Calculated properties

Calculations on a film of hexagonal zinc sulfide (0001)A [4H polytype] on SrMg$_2$As$_2$(0001) with r2SCAN+rVV10 yield a dipole potential step across the interface of 1.34 eV.
With r2SCAN+rVV10, we obtain for a film of aluminum arsenide (110) on trigonal germanium dioxide (10$\bar{1}$0) a dipole potential step across the interface of -1.12 eV.